Computed values

formula & case & theory & remark & result \\
\hline
an isolated pair of neutral Ag and Hg atoms & lowest electronic state found, relative to the separate atoms & scalar-relativistic Hartree-Fock & not checked against measurements & interatomic potential at 2.6 Å 0.366 eV \\
isolated neutral Ne–Kr diatomic system & lowest-energy electronic solution found, vs. two non-interacting atoms & scalar-relativistic LDA & the same calculation in r2SCAN missed its lab check on noble gases' repulsion below 80 eV & interatomic potential at 0.15 Å 11856.5 eV; interatomic potential at 0.2 Å 6932.0 eV; interatomic potential at 0.25 Å 4392.2 eV; interatomic potential at 0.3 Å 2885.7 eV; interatomic potential at 0.35 Å 1963.1 eV; interatomic potential at 0.4 Å 1381.3 eV \\
isolated neutral Zr–Cd diatomic system & lowest-energy electronic solution found, vs. two non-interacting atoms & scalar-relativistic CCSD(T) & not checked against measurements & interatomic potential at 1 Å 215.9 eV; interatomic potential at 1.1 Å 139.8 eV; interatomic potential at 1.2 Å 92.71 eV; interatomic potential at 1.3 Å 62.57 eV; interatomic potential at 1.4 Å 42.81 eV; interatomic potential at 1.5 Å 29.69 eV \\
isolated neutral Kr–Cs diatomic system & lowest-energy electronic solution found, vs. two non-interacting atoms & scalar-relativistic PBE0 & not checked against measurements & interatomic potential at 3.5 Å 0.105 eV; interatomic potential at 3.75 Å 0.053 eV \\
isolated neutral V–Zn diatomic system & lowest-energy electronic solution found, vs. two non-interacting atoms & scalar-relativistic PBE0 & not checked against measurements & interatomic potential at 0.25 Å 7521.1 eV; interatomic potential at 0.3 Å 4858.5 eV; interatomic potential at 0.35 Å 3317.2 eV; interatomic potential at 0.4 Å 2365.8 eV; interatomic potential at 0.45 Å 1659.7 eV; interatomic potential at 0.5 Å 1166.1 eV \\
isolated neutral Cr–Zr diatomic system & lowest-energy electronic solution found, vs. two non-interacting atoms & scalar-relativistic Hartree-Fock & not checked against measurements & interatomic potential at 0.25 Å 9907.6 eV; interatomic potential at 0.3 Å 6595.2 eV; interatomic potential at 0.35 Å 4397.8 eV; interatomic potential at 0.4 Å 3040.7 eV; interatomic potential at 0.45 Å 2186.6 eV; interatomic potential at 0.5 Å 1607.1 eV \\
isolated neutral N–Nb diatomic system & lowest-energy electronic solution found, vs. two non-interacting atoms & scalar-relativistic LDA & not checked against measurements & interatomic potential at 0.15 Å 9471.7 eV; interatomic potential at 0.2 Å 5556.3 eV; interatomic potential at 0.25 Å 3554.1 eV; interatomic potential at 0.3 Å 2341.0 eV; interatomic potential at 0.35 Å 1591.7 eV; interatomic potential at 0.4 Å 1117.5 eV \\
isolated neutral Fe–Cs diatomic system & lowest-energy electronic solution found, vs. two non-interacting atoms & scalar-relativistic PBE0 & not checked against measurements & interatomic potential at 0.7 Å 669.2 eV; interatomic potential at 0.8 Å 412.3 eV; interatomic potential at 0.9 Å 253.4 eV; interatomic potential at 1 Å 156.3 eV; interatomic potential at 1.1 Å 99.25 eV; interatomic potential at 1.2 Å 65.00 eV \\
isolated neutral Be–F diatomic system & lowest-energy electronic solution found, vs. two non-interacting atoms & scalar-relativistic ωB97M-V & not checked against measurements & interatomic potential at 0.6 Å 69.56 eV; interatomic potential at 0.7 Å 35.90 eV; interatomic potential at 0.8 Å 16.40 eV; interatomic potential at 0.9 Å 5.446 eV; interatomic potential at 1 Å -0.555 eV; interatomic potential at 1.1 Å -3.708 eV \\
isolated neutral N–Pd diatomic system & lowest-energy electronic solution found, vs. two non-interacting atoms & scalar-relativistic PBE0 & not checked against measurements & interatomic potential at 1.6 Å -1.559 eV \\
isolated neutral Y–Zr diatomic system & lowest-energy electronic solution found, vs. two non-interacting atoms & scalar-relativistic r2SCAN & not checked against measurements; r2SCAN's free Zr atom has a configuration that isn't the lowest in CCSD(T) & interatomic potential at 1.1 Å 130.8 eV; interatomic potential at 1.2 Å 84.57 eV; interatomic potential at 1.3 Å 54.94 eV; interatomic potential at 1.4 Å 35.53 eV; interatomic potential at 1.5 Å 22.48 eV; interatomic potential at 1.6 Å 13.82 eV \\
isolated neutral Ge–Hg diatomic system & lowest-energy electronic solution found, vs. two non-interacting atoms & scalar-relativistic PBE0 & not checked against measurements & interatomic potential at 2.4 Å -0.453 eV \\
isolated neutral Y–I diatomic system & lowest-energy electronic solution found, vs. two non-interacting atoms & scalar-relativistic LDA & not checked against measurements & interatomic potential at 0.8 Å 610.3 eV; interatomic potential at 0.9 Å 386.9 eV; interatomic potential at 1 Å 256.6 eV; interatomic potential at 1.1 Å 175.1 eV; interatomic potential at 1.2 Å 120.9 eV; interatomic potential at 1.3 Å 83.48 eV \\
an isolated pair of neutral Si and Ag atoms & lowest electronic state found, relative to the separate atoms & scalar-relativistic MP2 & not checked against measurements & interatomic potential at 2 Å -1.310 eV; interatomic potential at 2.2 Å -1.834 eV \\
an isolated pair of neutral Pd and Te atoms & lowest electronic state found, relative to the separate atoms & scalar-relativistic r2SCAN & not checked against measurements & interatomic potential at 0.8 Å 662.2 eV; interatomic potential at 0.9 Å 416.5 eV; interatomic potential at 1 Å 268.2 eV; interatomic potential at 1.1 Å 172.8 eV; interatomic potential at 1.2 Å 110.2 eV; interatomic potential at 1.3 Å 69.76 eV \\
isolated neutral Mg–Tl diatomic system & lowest-energy electronic solution found, vs. two non-interacting atoms & scalar-relativistic Hartree-Fock & not checked against measurements; lacks spin-orbit coupling, which matters here & interatomic potential at 1.5 Å 17.97 eV; interatomic potential at 1.6 Å 12.75 eV; interatomic potential at 1.8 Å 6.647 eV; interatomic potential at 2 Å 3.636 eV; interatomic potential at 2.2 Å 1.890 eV; interatomic potential at 2.4 Å 0.897 eV \\
isolated neutral Ne–Mn diatomic system & lowest-energy electronic solution found, vs. two non-interacting atoms & scalar-relativistic ωB97M-V & not checked against measurements & interatomic potential at 2.6 Å 0.210 eV; interatomic potential at 2.8 Å 0.118 eV; interatomic potential at 3 Å 0.061 eV; interatomic potential at 3.25 Å 0.023 eV \\
isolated neutral H–As diatomic system & lowest-energy electronic solution found, vs. two non-interacting atoms & scalar-relativistic ωB97M-V & not checked against measurements & interatomic potential at 1.2 Å -1.374 eV; interatomic potential at 1.3 Å -2.308 eV \\
isolated neutral Sb–Os diatomic system & lowest-energy electronic solution found, vs. two non-interacting atoms & scalar-relativistic Hartree-Fock & not checked against measurements; lacks spin-orbit coupling, which matters here & interatomic potential at 1.8 Å 10.73 eV; interatomic potential at 2 Å 4.055 eV; interatomic potential at 2.2 Å 1.154 eV \\
isolated neutral B–Rh diatomic system & lowest-energy electronic solution found, vs. two non-interacting atoms & scalar-relativistic Hartree-Fock & not checked against measurements & interatomic potential at 0.9 Å 52.59 eV; interatomic potential at 1 Å 28.92 eV; interatomic potential at 1.1 Å 15.39 eV; interatomic potential at 1.2 Å 7.626 eV; interatomic potential at 1.3 Å 3.213 eV; interatomic potential at 1.4 Å 0.799 eV \\
isolated neutral Cu–Pd diatomic system & lowest-energy electronic solution found, vs. two non-interacting atoms & scalar-relativistic PBE0 & not checked against measurements & interatomic potential at 2.2 Å -1.283 eV \\
an isolated pair of neutral Sc and Au atoms & lowest electronic state found, relative to the separate atoms & scalar-relativistic ωB97M-V & not checked against measurements & interatomic potential at 1.3 Å 40.34 eV; interatomic potential at 1.4 Å 26.01 eV; interatomic potential at 1.5 Å 16.55 eV; interatomic potential at 1.6 Å 10.39 eV; interatomic potential at 1.8 Å 3.262 eV; interatomic potential at 2 Å -0.012 eV \\
isolated neutral H–La diatomic system & lowest-energy electronic solution found, vs. two non-interacting atoms & scalar-relativistic Hartree-Fock & not checked against measurements & interatomic potential at 0.25 Å 751.0 eV; interatomic potential at 0.3 Å 504.0 eV; interatomic potential at 0.35 Å 352.6 eV; interatomic potential at 0.4 Å 256.8 eV; interatomic potential at 0.45 Å 193.4 eV; interatomic potential at 0.5 Å 149.3 eV \\
isolated neutral Ni–Mo diatomic system & lowest-energy electronic solution found, vs. two non-interacting atoms & scalar-relativistic CCSD(T) & not checked against measurements & interatomic potential at 0.3 Å 7608.4 eV; interatomic potential at 0.35 Å 5102.9 eV; interatomic potential at 0.4 Å 3549.5 eV; interatomic potential at 0.45 Å 2525.7 eV; interatomic potential at 0.5 Å 1848.3 eV; interatomic potential at 0.7 Å 542.8 eV \\